Calculated properties

r²SCAN gives V_O near the SiO₂/Si(001) interface (3.1 Å into the amorphous SiO2 from interface 2, at a site bonded to 2 Si, Fermi level at the VBM of Si, against O2 molecules) (remark: one site in one model; not checked against measurements) an E^f (q = 0) of 5.68 eV.